{"compound": "MnNbAs2", "space_group": "P-3m1, No. 164", "system": "same cell size and shape as MnNbSb2", "method": "PBE", "total magnetic moment per atom [Bohr magnetons per atom]": 1.0}
{"compound": "ordered Zr0.5Ti0.5Si", "space_group": "Pmn2_1, No. 31", "system": "-3% axial strain in the [001] direction", "method": "PET-MAD-S 1.6 (machine-learned potential)", "strain energy [meV per atom]": 12.36, "uniaxial normal stress (compression negative) [GPa]": -8.191}
{"compound": "CoNi2Zr4P8", "space_group": "P-4m2, No. 115", "method": "PBE", "total magnetic moment per atom [Bohr magnetons per atom]": 0.1}
{"compound": "wurtzite GaN", "space_group": "P6_3mc, No. 186", "observed": "shear modulus = 118 GPa, Young's modulus = 294 GPa, C11 = 374 GPa (wurtzite), C12 = 145 GPa (wurtzite, single crystal, bulk), C13 = 106 GPa (wurtzite)", "method": "PBE", "Hill-averaged shear modulus GH [GPa]": 104.5, "aggregate Young's modulus Y (VRH) [GPa]": 260.4, "elastic stiffness coefficient c11 [GPa]": 323.0, "elastic stiffness coefficient c12 [GPa]": 111.7, "elastic stiffness coefficient c13 [GPa]": 78.17}
{"compound": "TiO2-II", "system": "+1% axial strain in the [001] direction", "observed": "unstrained TiO2 (anatase, I41/amd): electron mass = 1 m_e (smallest effective mass, slightly oxygen-deficient)", "method": "MS2", "electron effective mass m* [mₑ]": 1.81}
{"compound": "Sb2SeTe2", "system": "atomically thin sheet, +0.75% in-plane biaxial strain", "method": "PBE", "directionally averaged hole effective mass (harmonic mean) [mₑ]": 0.583}
{"compound": "Al2InGa3Sb6", "space_group": "P31m, No. 157", "system": "+2.4% (0001) biaxial strain", "method": "MACE-MPA-0 (machine-learned potential)", "mean atomic volume [Å³/atom]": 32}
{"compound": "Ag3Cu3Sn2", "space_group": "P-6m2", "method": "PBEsol", "mean atomic volume [Å³/atom]": 16}